{"compound": "Cs12O3Cl5", "space_group": "P-62m", "method": "r²SCAN+rVV10", "ħω_p [eV]": 0.61, "rms electron group velocity at E_F [×10⁵ m/s]": 2.07, "ρ_0 × λ [×10⁻¹⁶ Ω m²]": 423, "smallest intraband plasma frequency [eV]": 0.58, "ω_p,max [eV]": 0.67, "product of bulk resistivity and mean free path (ρ_0λ) along the optimal axis [×10⁻¹⁶ Ω m²]": 253}